Simulation summary

Calculations on a surface Ni atom (bonded to 6 Si, and to Ti of the adsorbate; 1.3 Å below the adsorbate-free surface's top heavy atom; one of 2 alike) beside reacted TiI4 (split into I2Ti (on Ni and Si), I (on Si) and I (on Ni)) on clean NiSi(010) surface (indexed in Pnma with b as the shortest axis) (coverage 0.89 per nm²) with r2SCAN+rVV10 (remark: the thin slab distorts; the surface is metastable, as it has a lower form; other products may be lower) yield a shortest Ni–Si bond length of 2.32 Å, a max. Ni-Si bond distance of 2.49 Å and a Ni(surface)-Ti(adsorbate) bond distance of 2.98 Å.